compound, symmetry, system, method, remark, result
SiC, F-43m, "Cr_Si at the C core of the 90° Shockley partial dislocation, Burgers vector 1/6⟨112⟩, line along ⟨110⟩, glide plane (111), core structure: glide set, with the double-period reconstruction, one defect per 12.3 Å of line", r²SCAN, this method missed its lab check in Si, "defect–dislocation binding energy at EF = EV + 0.52 eV, positive for attraction 0.69 eV; defect–dislocation binding energy at EF = EV + 1.72 eV, positive for attraction 0.80 eV"
GaP, F-43m, "H_i at the 30° Ga-core Shockley partial, Burgers vector 1/6⟨112⟩, line along ⟨110⟩, glide plane (111), core structure: glide set, with its core atoms paired along the line, one defect per 15.4 Å of line", HSE06 on r2SCAN geometries, "the same calculation in r2SCAN missed its lab check in Si; includes the potential of a charged line, which depends on the cell", binding energy to the dislocation in charge state +1 (positive = attractive) 1.65 eV